| crystal | symmetry | case | theory | E_surf [J/m^2] |
|---|---|---|---|---|
| KCuIn2Se4 (potassium copper indium selenide) | Cmcm | (001) facet | r2SCAN+rVV10 | 0.31 |
| Sc4V23PtGe24 (scandium vanadium platinum germanide) | C2 | (110) facet | r²SCAN | 1.82 |
| Zn2Sn2AsP3 | C2 | (101) surface | r²SCAN | 0.83 |
| LaP3O9 | C2221 | (011) surface | r2SCAN+rVV10 | 0.81 |
| Pd-Ag compound Pd2Ag | I4/mmm | (103) facet | r²SCAN | 1.33 |
| Ag1 In1 Po4 Zn2(001) | I-42m | - | r²SCAN | 0.26 |
| Ba-Mg-Ni compound BaMgNi2 | Pmma | (101) facet | r²SCAN | 0.50 |
| HfTa2C3 (hafnium tantalum carbide) | Immm | (010) facet | r2SCAN+rVV10 | 2.12 |
| Ta11RuSi24 | C2 | (13-1) surface | PBEsol | 2.39 |
| Ti4Zn2O (titanium zinc oxide) | C2/m | (20-3) facet | PBEsol | 1.90 |
| YTi2Ir2 | I4/mmm | (104) surface | r²SCAN | 1.87 |
| Ge1 Hf3 Os3 Sb2(10-10) | P-62m | - | r²SCAN | 1.56 |